Simulation summary

Within SevenNet-0 (machine-learned potential), Br1 F3 K2 Pd1 (Amm2) is found to have a formation energy per atom of -1.93 eV atom⁻¹.
Within LDA+SOC, Ti3Mg5 (Pmmm) (on the lattice of Ti3In5) is found to have a calculated electronic band gap of 0.00 eV.
CsRbBr2F2 (I4mm) was studied in B3LYP+SOC, where its calculated electronic band gap equals 3.79 eV.
Within HISS, Cs1 O3 Rb1 Sn2 (R3̄m) (-2.4% biaxial strain in the (10-10) plane, other dimensions held) is found to have a lowest Γ-point phonon frequency excluding acoustic modes (imaginary reported as negative) of 53.31 cm^-1.
Within r²SCAN, Au6 Ga1 Si1 Sr4 (Fmm2) (remark: doubtful: the cell and its end members may not have kept one structure) is found to have an excess enthalpy over a mechanical mixture of Pmm2 Sr₂Au₃Ga and Pmm2 Sr₂Au₃Si of -3.704 meV per atom.
Within PBEsol, In3AlAs4 (Pm) (on the lattice of In3AlSb4) (remark: without LO-TO splitting) is found to have an ω_max(Γ) of 247 cm^-1.
C4 Mo1 Ta3 (Pmmm) was studied in HSE06, where its formation energy per atom equals -0.51 eV atom⁻¹.
B2 O6 Sr1 Y1 (R3̄) was studied in MACE-MPA-0 (machine-learned potential), where its Voigt–Reuss–Hill shear modulus equals 25.95 GPa, its Hill-averaged Young's modulus equals 69.91 GPa, its single-crystal elastic constant C11 equals 140.6 GPa, its single-crystal elastic constant C12 equals 66.61 GPa, its single-crystal elastic constant C13 equals 57.83 GPa and its single-crystal elastic constant C33 equals 77.96 GPa.